First-principles data

Cu$_{3}$TeS$_{3}$Cl (No. 160), (10-10)-plane biaxial strain: -2.4%, cell clamped out of plane | PW91 | computed E$_{g}$ (direct) 0.797 eV
rutile-type IrO$_{2}$, -1% uniaxial deformation along [110] | r2SCAN | length of lattice vector a 4.465 Å | cell length c 3.172 Å | density 11.78 g/cm3 | mean nearest-neighbor separation 1.952 Å | min. Ir–1NN distance 1.943 Å | distance from iridium to the furthest atom in its first coordination sphere 1.996 Å; vs experiment: unstrained IrO2 (P42/mnm): density = 11.7 g/cm³; unstrained IrO2 (rutile, P42/mnm): a = 4.49, c = 3.14 Å
AlIn$_{3}$N$_{2}$As$_{2}$ (No. 6) | PBEsol | N-site bond length averaged over the 4 nearest neighbours 2.115 Å
intermetallic CoCu (No. 187) | PBE | net magnetization 0.84 μB per atom
CdNi$_{2}$SiO$_{6}$ (No. 164) | PBEsol | D(E) averaged from about 0.2 eV below to about 0.2 eV above E$_{F}$ 0.445 states/eV per atom
TiV$_{2}$Si$_{6}$ (titanium vanadium silicide) (No. 21) | LDA | ΔH$_{f}$ -0.62 eV per atom
CrMnTe$_{2}$ (chromium manganese telluride) (No. 44) | r2SCAN | net magnetization 2.07 μB per atom
WMoN2 (P3m1), -4.5% biaxial strain in the (0001) plane | PBE | length of lattice vector a 2.732 Å | cell length c 11.82 Å | density 13.37 g/cm3 | mean nearest-neighbor separation 2.137 Å | min. N–1NN distance 2.111 Å | distance from nitrogen to the furthest atom in its first coordination sphere 2.223 Å
TiWRu2 (P4/mmm) | PBE | D(E) averaged from about 0.2 eV below to about 0.2 eV above E$_{F}$ 0.742 states/eV per atom | average Fermi velocity 4.353 10⁵ m/s
TlI (F-43m) | PBE | electron effective mass 0.70 m0
EuCo8P5 (Pmmn) | PBE+U | V/N 12.3 Å³/atom
PtGe (platinum germanide) (No. 186) | PBEsol | density 13.22 g/cm3 | mean nearest-neighbor separation 2.456 Å | length of lattice vector a 3.019 Å | cell length c 8.516 Å | minimum pair distance r$_{min}$ around Pt sites 2.456 Å